Calculated properties

LDA gives the B(Al) defect in Ga3AlN2P2 [Amm2] (1 in every 4 substituted) (remark: doubtful: it includes the strain energy of another functional's geometry) a substitution energy of 2.1 eV.